Simulation summary

formula & space group & case & theory & result & observed \\
\hline
delta-TaN & - & - & PBE & density ρ 15.03 g/cc; energy relative to the most stable decomposition products 336 meV atom⁻¹; E_coh 7.54 eV atom⁻¹; density of states at the Fermi energy 0.38 per eV per atom & density 15.6 g/cm³ (δ, fcc); TaN (hexagonal, P-62m): cohesive energy 7.8 eV per atom (atomization enthalpy at 298 K, thermochemical cycle) \\
Rh2NiS4 & Fd-3m & - & r2SCAN & density ρ 5.75 g/cc; energy relative to the most stable decomposition products -3 meV atom⁻¹; E_coh 4.50 eV atom⁻¹; density of states at the Fermi energy 0.50 per eV per atom & - \\
InPb2Br5 & I4/mcm & gap: HSE06, wavelength: 589, thickness: 500 & r2SCAN+rVV10 & calculated EP at the smallest direct gap 0.00 eV & - \\
RhPtBi3Sb & C2/m & - & r2SCAN & compression modulus 43 GPa & - \\
Fe2O3 & C2 & - & r2SCAN+U & calculated direct gap Eg^dir 2.25 eV & Fe2O3 (corundum, R-3c): smallest direct gap 2.58 eV (photoelectrochemical spectral response) \\
CrCuF6 & R-3 & - & r2SCANh & formation energy per atom -2.46 eV atom⁻¹ & - \\
IrSi3As3 & Cm & - & r2SCAN+rVV10 & net magnetization 0.00 μB per atom & - \\
Tl2MnPdCl6 & P4/mbm & - & r2SCAN+U & largest atomic magnetic moment 4.43 μ_B; magnetization 0.00 T; energy by which FM order is favored over the best competing order -85 meV per magnetic atom & - \\
GdC4 & P2_1/c & - & r2SCAN & density ρ 5.85 g/cc; E_coh 7.06 eV atom⁻¹; density of states at the Fermi energy 0.27 per eV per atom & - \\
PtBaKSb & Ama2 & - & PBEsol & formation energy per atom -0.64 eV atom⁻¹ & - \\
ScMgCs2Cl6 & P-6m2 & - & r2SCAN+rVV10 & V/N 27.7 Å^3/atom & - \\
OsRbCl6 & R-3 & - & r2SCAN+rVV10 & V/N 25.9 Å^3/atom & - \\